DFT results

| Compound | Space group | Theory | Volume [Å^3/atom] |
|---|---|---|---|
| CsLa₂Th₂Ni₄ | Immm, no. 71 | r2SCAN+rVV10 | 27.4 |